Computed values

## bcc Mo Σ9 (114)[1-10] symmetrical tilt grain boundary containing B, interstitial, 2.37 solute atoms per nm²
DFT-r2SCAN results
shortest B-Mo distance: 2.25 Å
Bader charge of the B solute: -1.12 e
expansion normal to the boundary, relative to the clean one: 0.12 Å